First-principles data

[r2SCAN+rVV10] CuRb2CsO2 in Pnnm: hole mass (along b) = 6.8 m_e, hole mass (along a) = 14 m_e, hole mass (along c) = 31 m_e
[DFT (r2SCAN)] Zr2PdGe2 in C2/m: bulk modulus = 149 GPa
[DFT (r2SCAN)] SrGd2Al2O7 in I4/mmm: mean spins with what they induce (Gd) = 7 μB
[DFT (r2SCAN)] In2Au2Pd in R-3m: states at the Fermi level = 0.26 per eV per atom
[DFT (r2SCAN)] SnV6As in Pm-3: elastic constant (C11) = 357 GPa, elastic constant (C12) = 104 GPa, elastic constant (C44) = 71.8 GPa
[DFT (r2SCAN)] Ag3Pd2Sr2 in C2/m: bulk modulus = 62 GPa
[r2SCAN+rVV10] AlInSe3 in Cmc2_1: quadrupole coupling size (Al) = 4.34 MHz, highest NQR line (Al) = 1.22 MHz
[DFT (r2SCAN)] Zn3RhNi2 in Cmmm: reflectance (450 nm) = 52 %, reflectance (550 nm) = 58 %, reflectance (633 nm) = 59 %, reflectance (650 nm) = 60 %